First-principles data

HfY₁₅O₂₄ in No. 5 / r2SCAN / mean atoms-in-molecules (AIM) basin volume for Y 13.2 Å3 / mean atoms-in-molecules (AIM) basin volume for Hf 10.7 Å3 / mean atoms-in-molecules (AIM) basin volume for O 16.0 Å3
Ca4SbTe3 in Pm-3m / r2SCAN+rVV10 / mean atoms-in-molecules (AIM) basin volume for Ca 14.8 Å3 / mean atoms-in-molecules (AIM) basin volume for Sb 50.2 Å3 / mean atoms-in-molecules (AIM) basin volume for Te 48.7 Å3
GaBa₄As₄ in No. 137 / r2SCAN+rVV10 / mean atoms-in-molecules (AIM) basin volume for Ba 29.7 Å3 / mean atoms-in-molecules (AIM) basin volume for Ga 15.5 Å3 / mean atoms-in-molecules (AIM) basin volume for As 41.6 Å3
LaZn5 in Cmmm / r2SCAN / mean atoms-in-molecules (AIM) basin volume for La 23.0 Å3 / mean atoms-in-molecules (AIM) basin volume for Zn 18.2 Å3
Ba2Mg12In7 in P-3 / r2SCAN / mean atoms-in-molecules (AIM) basin volume for Ba 30.3 Å3 / mean atoms-in-molecules (AIM) basin volume for Mg 9.9 Å3 / mean atoms-in-molecules (AIM) basin volume for In 54.4 Å3
InNiLa₃S₇ in No. 173 / r2SCAN / mean atoms-in-molecules (AIM) basin volume for La 20.9 Å3 / mean atoms-in-molecules (AIM) basin volume for Ni 11.0 Å3 / mean atoms-in-molecules (AIM) basin volume for In 17.4 Å3 / mean atoms-in-molecules (AIM) basin volume for S 27.4 Å3
Ca₃AgC₄O₁₂ in No. 5 / r2SCAN / mean atoms-in-molecules (AIM) basin volume for Ag 18.6 Å3 / mean atoms-in-molecules (AIM) basin volume for Ca 12.1 Å3 / mean atoms-in-molecules (AIM) basin volume for C 3.2 Å3 / mean atoms-in-molecules (AIM) basin volume for O 15.4 Å3
AlLaO₃ in No. 2 / r2SCAN / mean atoms-in-molecules (AIM) basin volume for La 19.4 Å3 / mean atoms-in-molecules (AIM) basin volume for Al 3.6 Å3 / mean atoms-in-molecules (AIM) basin volume for O 17.7 Å3
Cu₄NiYb in No. 216 / r2SCAN / mean atoms-in-molecules (AIM) basin volume for Yb 14.0 Å3 / mean atoms-in-molecules (AIM) basin volume for Ni 15.4 Å3 / mean atoms-in-molecules (AIM) basin volume for Cu 13.2 Å3
ZrSn2F8 in C2/m / r2SCAN+rVV10 / mean atoms-in-molecules (AIM) basin volume for Zr 9.9 Å3 / mean atoms-in-molecules (AIM) basin volume for Sn 22.4 Å3 / mean atoms-in-molecules (AIM) basin volume for F 16.0 Å3
Sc₂YAs₃ in No. 164 / r2SCAN / mean atoms-in-molecules (AIM) basin volume for Y 15.2 Å3 / mean atoms-in-molecules (AIM) basin volume for Sc 11.2 Å3 / mean atoms-in-molecules (AIM) basin volume for As 31.2 Å3
CuErPbSe₃ in No. 62 / r2SCAN / mean atoms-in-molecules (AIM) basin volume for Pb 24.7 Å3 / mean atoms-in-molecules (AIM) basin volume for Er 15.3 Å3 / mean atoms-in-molecules (AIM) basin volume for Cu 14.1 Å3 / mean atoms-in-molecules (AIM) basin volume for Se 29.9 Å3
Zr₇P₄ in No. 12 / r2SCAN / mean atoms-in-molecules (AIM) basin volume for Zr 16.4 Å3 / mean atoms-in-molecules (AIM) basin volume for P 22.8 Å3
C₁₃H₁₃F₂IN₂ in No. 2 / r2SCAN+rVV10 / mean atoms-in-molecules (AIM) basin volume for C 10.1 Å3 / mean atoms-in-molecules (AIM) basin volume for H 6.3 Å3 / mean atoms-in-molecules (AIM) basin volume for N 12.8 Å3 / mean atoms-in-molecules (AIM) basin volume for I 41.5 Å3 / mean atoms-in-molecules (AIM) basin volume for F 16.2 Å3
Sr3ZnIn2 in Cmmm / r2SCAN / mean atoms-in-molecules (AIM) basin volume for Sr 22.0 Å3 / mean atoms-in-molecules (AIM) basin volume for Zn 38.2 Å3 / mean atoms-in-molecules (AIM) basin volume for In 44.3 Å3
Nb₂BaF₁₁ in No. 72 / r2SCAN / mean atoms-in-molecules (AIM) basin volume for Ba 24.4 Å3 / mean atoms-in-molecules (AIM) basin volume for Nb 9.4 Å3 / mean atoms-in-molecules (AIM) basin volume for F 15.0 Å3
AuNi₂Ta in No. 119 / r2SCAN / mean atoms-in-molecules (AIM) basin volume for Ta 12.9 Å3 / mean atoms-in-molecules (AIM) basin volume for Ni 11.9 Å3 / mean atoms-in-molecules (AIM) basin volume for Au 18.2 Å3
Ti₂ZrMg₃N₆ in No. 12 / r2SCAN / mean atoms-in-molecules (AIM) basin volume for Mg 4.7 Å3 / mean atoms-in-molecules (AIM) basin volume for Zr 10.0 Å3 / mean atoms-in-molecules (AIM) basin volume for Ti 7.4 Å3 / mean atoms-in-molecules (AIM) basin volume for N 14.2 Å3
Cs₂I₄O₁₁ in No. 173 / r2SCAN / mean atoms-in-molecules (AIM) basin volume for Cs 37.2 Å3 / mean atoms-in-molecules (AIM) basin volume for I 15.8 Å3 / mean atoms-in-molecules (AIM) basin volume for O 16.6 Å3
Pd₃HoS₄ in No. 223 / r2SCAN / mean atoms-in-molecules (AIM) basin volume for Ho 15.2 Å3 / mean atoms-in-molecules (AIM) basin volume for Pd 17.9 Å3 / mean atoms-in-molecules (AIM) basin volume for S 19.6 Å3
BiGdF₆ in No. 38 / r2SCAN / mean atoms-in-molecules (AIM) basin volume for Gd 13.7 Å3 / mean atoms-in-molecules (AIM) basin volume for Bi 15.3 Å3 / mean atoms-in-molecules (AIM) basin volume for F 12.5 Å3
TlCsI₂Br₆ in No. 2 / r2SCAN+rVV10 / mean atoms-in-molecules (AIM) basin volume for Cs 39.5 Å3 / mean atoms-in-molecules (AIM) basin volume for Tl 20.4 Å3 / mean atoms-in-molecules (AIM) basin volume for I 43.9 Å3 / mean atoms-in-molecules (AIM) basin volume for Br 38.9 Å3
TlS₂AtO₈ in No. 12 / r2SCAN / mean atoms-in-molecules (AIM) basin volume for Tl 29.7 Å3 / mean atoms-in-molecules (AIM) basin volume for S 3.8 Å3 / mean atoms-in-molecules (AIM) basin volume for At 28.9 Å3 / mean atoms-in-molecules (AIM) basin volume for O 17.0 Å3
Cu₂CoSc₃ in No. 65 / r2SCAN / mean atoms-in-molecules (AIM) basin volume for Sc 11.3 Å3 / mean atoms-in-molecules (AIM) basin volume for Co 21.6 Å3 / mean atoms-in-molecules (AIM) basin volume for Cu 21.8 Å3